Simulation summary

MACE-MPA-0 (machine-learned potential) run on In3Ni2Pd (space group R3m), P = 4 GPa finished: average volume per atom = 18.3 A^3/atom
DFT-LDA run on SnMoS4, sheet finished: formation energy per atom = -0.43 eV atom⁻¹
GGA-PBE run on ordered In0.6Ga0.4As (space group I-4m2), under biaxial strain of -1.5% in the (100) plane finished: average volume per atom = 26.7 A^3/atom
revPBE+SOC run on MoSe2, 2D slab, at the lattice parameters of MoS2 finished: wavenumber of the lowest-lying optical phonon at the Brillouin zone centre (negative if imaginary) = 163.9 cm⁻¹